Simulation summary

Mg3Si2 in P4/mbm; DFT-r2SCAN; density of states N(E) averaged over approximately E_F ± 0.2 eV: 0.249 states/eV per atom
MnCo2Ge in Fm-3m; MS2; density of states N(E) averaged over approximately E_F ± 0.2 eV: 0.341 states/eV per atom; Fermi-surface average of v_F: 4.722 10⁵ m/s; degree of spin polarisation around E_F: 99.50 %; maximum spin magnetic moment on a single atom: 3.102 μ_B; vs experimental value: ordered moment = 3.6 μB (L21, for Mn)